crystal & space group & case & functional & remark & result \\
\hline
ScGa(BO₃)₂ & #148 & mobile holes (h⁺) & HSE06 + spin-orbit coupling & - & thermopower S with 1e+18 carriers/cm³ at room temperature 745 uV/K; thermopower S with 1e+19 carriers/cm³ at room temperature 547 uV/K; thermopower S with 1e+20 carriers/cm³ at room temperature 350 uV/K; thermopower S with 1e+21 carriers/cm³ at room temperature 168 uV/K \\
SrLaTa2O3N3 & P1 & holes & HSE06 + spin-orbit coupling & - & thermopower S with 1e+18 carriers/cm³ at room temperature 616 uV/K; thermopower S with 1e+19 carriers/cm³ at room temperature 418 uV/K; thermopower S with 1e+20 carriers/cm³ at room temperature 224 uV/K; thermopower S with 1e+21 carriers/cm³ at room temperature 67 uV/K \\
SmTaO4 & P2/c & holes & r2SCAN + spin-orbit coupling & - & thermopower S with 1e+18 carriers/cm³ at room temperature 597 uV/K; thermopower S with 1e+19 carriers/cm³ at room temperature 400 uV/K; thermopower S with 1e+20 carriers/cm³ at room temperature 213 uV/K; thermopower S with 1e+21 carriers/cm³ at room temperature 80 uV/K \\
Rb2PtC2 & P-3m1 & electrons & HSE06 + spin-orbit coupling & - & thermopower S with 1e+18 carriers/cm³ at room temperature -492 uV/K; thermopower S with 1e+19 carriers/cm³ at room temperature -296 uV/K; thermopower S with 1e+20 carriers/cm³ at room temperature -124 uV/K; thermopower S with 1e+21 carriers/cm³ at room temperature -35 uV/K \\
Ba₄PdO₆ & #167 & mobile holes (h⁺) & r2SCAN + spin-orbit coupling & - & thermopower S with 1e+18 carriers/cm³ at room temperature 539 uV/K; thermopower S with 1e+19 carriers/cm³ at room temperature 343 uV/K; thermopower S with 1e+20 carriers/cm³ at room temperature 160 uV/K; thermopower S with 1e+21 carriers/cm³ at room temperature 53 uV/K \\
Cu2HgSiTe2Se2 & C2 & electrons & HSE06 + spin-orbit coupling & - & thermopower S with 1e+18 carriers/cm³ at room temperature -223 uV/K; thermopower S with 1e+19 carriers/cm³ at room temperature -101 uV/K; thermopower S with 1e+20 carriers/cm³ at room temperature -56 uV/K \\
Ca₂CdAs₂ & #36 & conduction-band electrons & HSE06 + spin-orbit coupling & - & thermopower S with 1e+18 carriers/cm³ at room temperature -261 uV/K; thermopower S with 1e+19 carriers/cm³ at room temperature -119 uV/K; thermopower S with 1e+20 carriers/cm³ at room temperature -78 uV/K; thermopower S with 1e+21 carriers/cm³ at room temperature -35 uV/K \\
PtS₂ (platinum(IV) sulfide) & #166 & conduction-band electrons & r2SCAN + spin-orbit coupling & - & thermopower S with 1e+18 carriers/cm³ at room temperature -559 uV/K; thermopower S with 1e+19 carriers/cm³ at room temperature -362 uV/K; thermopower S with 1e+20 carriers/cm³ at room temperature -179 uV/K; thermopower S with 1e+21 carriers/cm³ at room temperature -83 uV/K \\
In2Sn2O7 & Fd-3m & electrons & HSE06 + spin-orbit coupling & - & thermopower S with 1e+18 carriers/cm³ at room temperature -291 uV/K; thermopower S with 1e+19 carriers/cm³ at room temperature -119 uV/K; thermopower S with 1e+20 carriers/cm³ at room temperature -31 uV/K \\
Ag₃Sc(PO₄)₂ & #12 & conduction-band electrons & HSE06 + spin-orbit coupling & - & thermopower S with 1e+18 carriers/cm³ at room temperature -432 uV/K; thermopower S with 1e+19 carriers/cm³ at room temperature -239 uV/K; thermopower S with 1e+20 carriers/cm³ at room temperature -84 uV/K; thermopower S with 1e+21 carriers/cm³ at room temperature -20 uV/K \\
LuRh₃C & #221 & conduction-band electrons & HSE06 + spin-orbit coupling & - & thermopower S with 1e+18 carriers/cm³ at room temperature -11 uV/K; thermopower S with 1e+19 carriers/cm³ at room temperature -11 uV/K; thermopower S with 1e+20 carriers/cm³ at room temperature -14 uV/K; thermopower S with 1e+21 carriers/cm³ at room temperature -15 uV/K \\
HfS2 & R-3m & electrons & HSE06 + spin-orbit coupling & - & thermopower S with 1e+18 carriers/cm³ at room temperature -539 uV/K; thermopower S with 1e+19 carriers/cm³ at room temperature -342 uV/K; thermopower S with 1e+20 carriers/cm³ at room temperature -159 uV/K; thermopower S with 1e+21 carriers/cm³ at room temperature -44 uV/K \\
Ba₃As₂P & #189 & conduction-band electrons & HSE06 + spin-orbit coupling & - & thermopower S with 1e+18 carriers/cm³ at room temperature -388 uV/K; thermopower S with 1e+19 carriers/cm³ at room temperature -200 uV/K; thermopower S with 1e+20 carriers/cm³ at room temperature -68 uV/K; thermopower S with 1e+21 carriers/cm³ at room temperature -24 uV/K \\
Cs₃GeF₇ & #127 & conduction-band electrons & r2SCAN + spin-orbit coupling & - & thermopower S with 1e+18 carriers/cm³ at room temperature -418 uV/K; thermopower S with 1e+19 carriers/cm³ at room temperature -226 uV/K; thermopower S with 1e+20 carriers/cm³ at room temperature -75 uV/K \\
Ba₂TiSnO₆ & #225 & mobile holes (h⁺) & HSE06 + spin-orbit coupling & - & thermopower S with 1e+18 carriers/cm³ at room temperature 733 uV/K; thermopower S with 1e+19 carriers/cm³ at room temperature 534 uV/K; thermopower S with 1e+20 carriers/cm³ at room temperature 338 uV/K; thermopower S with 1e+21 carriers/cm³ at room temperature 152 uV/K \\
ordered InSe₀.₅S₀.₅ & #160 & conduction-band electrons & r2SCAN + spin-orbit coupling & The undoped crystal's own electrons and holes change the coefficient by 10 μV/K or more up to 10¹⁸ per cm³ at 300 K, up to 10¹⁹ at 600 K and up to 10²⁰ at 900 K, and the second set's often at heavier doping and lower temperature too. Those values hang on the gap, and on giving electrons and holes the same relaxation time. r2SCAN usually makes a gap too narrow. HSE06 gives these bands a gap of 0.49 eV & thermopower S with 1e+18 carriers/cm³ at room temperature -430 uV/K; thermopower S with 1e+19 carriers/cm³ at room temperature -254 uV/K; thermopower S with 1e+20 carriers/cm³ at room temperature -114 uV/K; thermopower S with 1e+21 carriers/cm³ at room temperature -51 uV/K \\